First-principles data

PbBi2TeSe3 (space group P2/m) by MACE-MPA-0 (machine-learned potential) (remark: doubtful: it includes the strain energy of another functional's geometry) => energy of mixing from PbBi2Te4 and PbBi2Se4 in the R-3m structure -8.608 meV/atom
monoclinic Bi2PbSe2Te2 (space group P2/m, No. 10) by mBEEF (remark: doubtful: it includes the strain energy of another functional's geometry) => energy of mixing from PbBi2Te4 and PbBi2Se4 in the R-3m structure 19.74 meV/atom